DFT results

Compound & Symmetry & Functional & Volume [Å^3/atom] \\
\hline
MoSiC2 & R3m & r2SCAN+SOC & 11.6 \\